Simulation summary

Ti3Si3N8 (space group P-6)
functional: DFT (PBE)
enthalpy of formation: -1.07 eV/atom

Na2PdC2 (space group P-3m1), (0001) plane strained biaxially by +1%
functional: DFT (PBEsol)
remark: doubtful
average electronic part of the relative permittivity: 7.899
long-wavelength index of refraction (isotropic average): 2.810